First-principles data

With r2SCAN meta-GGA, we obtain for FeCoP in Pnma a normalized volume derivative of the magnetic moment, (V/M)(dM/dV) of 1.20 and an inverse volume compressibility of 182 GPa.
Calculations on FeAlGe in I4mm with r2SCAN meta-GGA yield a normalized volume derivative of the magnetic moment, (V/M)(dM/dV) of 2.29 and an inverse volume compressibility of 133 GPa.